First-principles data

2H-S2Sn
functional: PBEsol on HSE06 bands with spin–orbit coupling
hole mobility at 300 K (in the basal plane): 5.933 cm²/(V s)
hole mobility at 300 K (along c): 40.62 cm²/(V s)
hole mobility at 300 K (along the stress): 5.933 cm²/(V s)
hole mobility at 300 K (across the stress, on average): 23.28 cm²/(V s)

BN in P-6m2
functional: PBEsol on HSE06 bands with spin–orbit coupling
hole mobility at 300 K (in the basal plane): 133.3 cm²/(V s)
hole mobility at 300 K (along c): 8.709 cm²/(V s)
hole mobility at 300 K (in the strained plane, on average): 133.3 cm²/(V s)
hole mobility at 300 K (normal to the strained plane): 8.709 cm²/(V s)
expt.: BN (cubic, F-43m): hole mobility 500 cm²/(V s) (300 K), hole mobility 500 cm²/(V s) (300 K, p-type, acceptor concentration 5e18 cm-3)

AlN3Sc2 in I4/mmm
functional: PBEsol on HSE06 bands with spin–orbit coupling
hole mobility at 300 K (in the basal plane): 298.9 cm²/(V s)
hole mobility at 300 K (along c): 174.2 cm²/(V s)
hole mobility at 300 K (along the stress): 174.2 cm²/(V s)
hole mobility at 300 K (across the stress, on average): 298.9 cm²/(V s)

tetragonal S2Si in I-42d
functional: PBEsol on HSE06 bands with spin–orbit coupling
hole mobility at 300 K (in the basal plane): 23.84 cm²/(V s)
hole mobility at 300 K (along c): 22.14 cm²/(V s)
hole mobility at 300 K (in the strained plane, on average): 23.84 cm²/(V s)
hole mobility at 300 K (normal to the strained plane): 22.14 cm²/(V s)